DFT results

Calculations on SrCr2O4 (Pmmn) with r2SCAN+U yield an upper limit of the phonon spectrum of 669 1/cm, a frequency of the highest longitudinal optical (LO) mode at the Γ point of 668 1/cm, a first moment of the normalized phonon density of states of 375 1/cm, a Debye temperature θ_D from the average phonon frequency of 719 K, a max. phononic bandgap width of 21 1/cm and a phonon zero-point energy E_ZP of 69.7 meV/atom.